{"compound": "hydroxylated (-111) surface of monoclinic HfO2 with 2.3 terminal and 2.3 bridging OH groups per nm²", "system": "Ta atom (in C12H29N3Ta; bonded to 3 N, and to 2 O of the surface) of the adsorbed product of the step O-H* + Ta(NtBu)(NEt2)3 → O-Ta(NtBu)(NEt2)2* + HNEt2, surface concentration Γ = 0.76 nm⁻²", "method": "PBEsol ΔSCF on r2SCAN+rVV10 geometries", "remark": "not checked against measurements; the product may have lower forms; less sure for a transition metal in a compound", "core-level Ta 4f7/2 binding-energy shift (relative to Ta bonded to 4 N in gaseous Ta(NtBu)(NEt2)3) [eV]": 1.11}
{"compound": "bare W(110)", "system": "Ta atom (in C8H24N4Ta; bonded to 4 N, and to W of the surface) of the adsorbed product of the step Ta(NMe2)5 → Ta(NMe2)4* + NMe2*, coverage 0.88 per nm²", "method": "RPBE ΔSCF on r2SCAN+rVV10 geometries", "remark": "not checked against measurements; the product may have lower forms; less sure for a transition metal in a compound", "core-level Ta 4f7/2 binding-energy shift (relative to Ta bonded to 5 N in gaseous Ta(NMe2)5, after adding the adsorbate-free surface's work function) [eV]": -0.60}
{"compound": "adsorbate-free cubic-phase TaN(100) with structural distortion", "system": "surface Ta atom (bonded to 5 N, and to C of the adsorbate; 0.6 Å below the adsorbate-free surface's top heavy atom; one of 2 alike) beside reacted CF2 (split into C (on N and Ta) and 2 × F (on Ta)), surface concentration Γ = 0.65 nm⁻²", "method": "PBEsol ΔSCF on r2SCAN+rVV10 geometries", "remark": "its lab check passed, but had no case like this; the thin slab distorts; the surface is metastable, as it has a lower form; the slab is probably too thin, so it may be 0.4 eV off; other products may be lower", "Ta 4f7/2 binding energy shift relative to the substrate peak [eV]": -0.09}
{"compound": "pristine (0001) facet of α-phase Al2O3", "system": "Ta atom (bonded to 5 F, and to 3 O of the surface) of intact adsorbed TaF5, surface concentration Γ = 0.73 nm⁻²", "method": "PBEsol ΔSCF on r2SCAN+rVV10 geometries", "remark": "not checked against measurements; less sure, as electrons probably drifted into a level that the hole pulls down; less sure for a transition metal in a compound", "ΔBE(Ta 4f7/2) vs. gas-phase TaF5 (reference Ta bonded to 5 F) [eV]": -2.67}
{"compound": "clean (10-10) surface of AlN", "system": "Ta atom (bonded to 5 Cl, and to 2 N of the surface) of intact adsorbed TaCl5, surface concentration Γ = 1.08 nm⁻²", "method": "HSE06 ΔSCF on r2SCAN+rVV10 geometries", "remark": "not checked against measurements; partly dissociated, with a bond stretched by over 18%; at best metastable, as a reacted form is lower; less sure, as electrons probably drifted into a level that the hole pulls down; less sure for a transition metal in a compound", "ΔBE(Ta 4f7/2) vs. gas-phase TaCl5 (reference Ta bonded to 5 Cl) [eV]": -2.43}
{"compound": "a-Ta2O5 functionalized with OH at 4.7 groups/nm²", "system": "surface Ta atom (bonded to 5 O, and to N of the adsorbate; 3.7 Å below the adsorbate-free surface's top heavy atom) beside intact adsorbed SiMe3(NMe2), surface concentration Γ = 0.79 nm⁻²", "method": "PBEsol ΔSCF on r2SCAN+rVV10 geometries", "remark": "its lab check passed, but had no case like this; one small patch, and a learned potential made the glass; the surface is metastable, as it has a lower form; at best metastable, as a reacted form is lower; less sure for a transition metal in a compound", "Ta 4f7/2 binding energy shift relative to the substrate peak [eV]": -0.28}
{"compound": "OH-terminated m-ZrO2(-111) (4.5 bridging OH nm⁻²)", "system": "Ta atom (bonded to 5 N, and to O of the surface) of intact adsorbed Ta(NMe2)5, surface concentration Γ = 0.75 nm⁻²", "method": "HSE06 ΔSCF on r2SCAN+rVV10 geometries", "remark": "not checked against measurements; at best metastable, as a reacted form is lower; a bond of the surface opens; less sure for a transition metal in a compound", "Ta 4f7/2 core-level shift vs. Ta bonded to 5 N in gas-phase pentakis(dimethylamido)tantalum [eV]": -0.81}
{"compound": "clean (10-10) surface of GaN", "system": "Ta atom (bonded to 5 Cl, and to 2 N of the surface) of intact adsorbed TaCl5, surface concentration Γ = 1.01 nm⁻²", "method": "r2SCAN ΔSCF on r2SCAN+rVV10 geometries", "remark": "not checked against measurements; partly dissociated, with a bond stretched by over 18%; less sure, as electrons probably drifted into a level that the hole pulls down; less sure for a transition metal in a compound", "ΔBE(Ta 4f7/2) vs. gas-phase TaCl5 (reference Ta bonded to 5 Cl) [eV]": -2.48, "final-state effect on the Ta 4f7/2 core-electron binding energy shift from Ta bonded to 5 Cl in gaseous TaCl5 [eV]": -1.98}